Computed values

[r²SCAN+rVV10] CuYCaTe3 (P2_1/m, #11), for T = 300 K: lattice thermal conductivity within one 100 nm grain (a) = 0.76 W/(m K), lattice thermal conductivity within one 100 nm grain (b) = 1.5 W/(m K), lattice thermal conductivity within one 100 nm grain (c) = 0.70 W/(m K)
[r2SCAN] RhCuGeS4 (Imma, #74), for T = 300 K: lattice thermal conductivity within one 100 nm grain (a) = 5.0 W/(m K), lattice thermal conductivity within one 100 nm grain (b) = 5.5 W/(m K), lattice thermal conductivity within one 100 nm grain (c) = 5.1 W/(m K)
[r²SCAN+rVV10] SnZrSe4 (Imm2, #44), for T = 600 K: lattice thermal conductivity within one 100 nm grain (a) = 1.9 W/(m K), lattice thermal conductivity within one 100 nm grain (b) = 1.2 W/(m K), lattice thermal conductivity within one 100 nm grain (c) = 0.32 W/(m K)
[r²SCAN+U] Y2MnO8As (I-4m2, #119), for T = 600 K: lattice thermal conductivity within one 100 nm grain (a) = 3.5 W/(m K), lattice thermal conductivity within one 100 nm grain (b) = 3.5 W/(m K), lattice thermal conductivity within one 100 nm grain (c) = 5.4 W/(m K)